DFT results

DFT (r2SCAN) run on BaNi2Ir in R3m finished: daylight transmission at 10 nm thickness = 26 %
DFT (r2SCAN) run on Mg2SnN in P6_3/mmc finished: daylight transmission at 10 nm thickness = 37 %
DFT (r2SCAN) run on Sc2SnC in R-3m finished: daylight transmission at 10 nm thickness = 28 %
r²SCAN+rVV10 run on Sr3Sb2O in Cmcm finished: daylight transmission at 10 nm thickness = 75 %
r²SCAN+rVV10 run on terbium tritelluride in Cmcm finished: daylight transmission at 10 nm thickness = 57 %
DFT (r2SCAN) run on Sr3Pd4Sn4 in Immm finished: daylight transmission at 10 nm thickness = 44 %
DFT (r2SCAN) run on LaAs2 in I41/amd finished: daylight transmission at 10 nm thickness = 33 %
DFT (r2SCAN) run on MgIrZnSi in P-6m2 finished: daylight transmission at 10 nm thickness = 30 %